We ran r2SCAN+rVV10 on EtSH adsorbed on Si(100)-(2×1), with one Br on each dimer atom (associative (non-dissociative) adsorption at 0.85 nm⁻²) and found that its shortest nonbonded H···Br distance between adsorbate H and surface Br is 2.89 Å.